Simulation summary

| Formula | Symmetry | System | Method | Work function Φ [eV] |
|---|---|---|---|---|
| Co1 Ni5 Zn6(010) | Cmmm, No. 65 | 5.8 Å film | SOGGA | 4.7 |
| Pt8Ge | I4/mmm | (110) surface, 11.7 Å film | r²SCAN | 5.5 |
| Cu2 Se1 Si1 Te2(010) | Cmc2_1, No. 36 | 7.0 Å film | r²SCAN | 4.9 |
| Cu1 Ru4 Zr5(110) | P4/mmm, No. 123 | 6.8 Å film | PBEsol | 4.2 |